With r²SCAN+rVV10, we obtain for the monoclinic-phase (P21/c) ZrO<sub>2</sub> (001) capacitor with shorted O-terminated RuO<sub>2</sub>(100) top and bottom electrodes (8 cation planes thick, clamped to the polar phase's lattice, twofold axis a along the polar phase's long axis, rutile RuO2 strained to fit the film, abrupt single-domain model) (remark: not checked against measurements; an electrode reconstructed; an energy is sensitive to spin; an electrode reconstructed in the reference capacitor; the film didn't stay polar in the reference capacitor) an energy relative to the same capacitor with a film that started polar of 32 meV per formula unit.